First-principles data

| Crystal | Case | Functional | Remark | Result |
|---|---|---|---|---|
| amorphous In-Zn oxide (In:Zn = 2:1) | O atom (bonded to 3 In and 1 Zn; 2.76 Å from the defect) at interstitial H (charge -1; as H on metal; nearest metals Zn at 1.8 Å, In at 1.9 Å, Zn at 2.3 Å, Zn at 2.9 Å and In at 3.5 Å) | DFT (r2SCAN) | such values missed their lab check; a learned potential made the glass; usually not the lowest form at this charge | quadrupole coupling C_Q of ¹⁷O -2.33 MHz; field-gradient asymmetry η 0.58 |
| amorphous In-Ga oxide (In:Ga = 1:2) | O atom (bonded to 2 In and 1 Ga; 3.77 Å from the defect) at an O vacancy (charge +2; the missing O was bonded to 2 Ga; nearest metals Ga at 2.2 Å, Ga at 2.7 Å, Ga at 2.9 Å, In at 3.4 Å and In at 3.5 Å) | LAK on r2SCAN geometries | such values missed their lab check; a learned potential made the glass | quadrupole coupling C_Q of ¹⁷O 4.86 MHz |